Compound & Symmetry & Case & Theory & Result & lab value \\
\hline
HfMg$_{3}$Pd$_{6}$Ti$_{2}$ & Cmmm & - & optB86b-vdW & density of states N(E) averaged over approximately E$_{F}$ ± 0.4 eV 0.861 states/eV per atom & - \\
Cu$_{2}$La$_{2}$O$_{5}$ & P4$_{2}$/m & - & DFT-r2SCAN & density of states N(E) averaged over approximately E$_{F}$ ± 0.4 eV 0.365 states/eV per atom & - \\
FeP & I4/mmm & - & DFT-PBEsol & density of states N(E) averaged over approximately E$_{F}$ ± 0.4 eV 1.185 states/eV per atom; maximum site-projected spin moment 1.648 Bohr magnetons & FeP (Pnma): ordered moment = 0.46 μB (for Fe, 4.2 K, Fe I site) \\
O$_{8}$Ta$_{2}$TiZr & P2/m & at 7.5 GPa & DFT-PBEsol & density of states N(E) averaged over approximately E$_{F}$ ± 0.4 eV 0.448 states/eV per atom; spin polarization around the Fermi energy 26.78 %; maximum site-projected spin moment 0.612 Bohr magnetons & - \\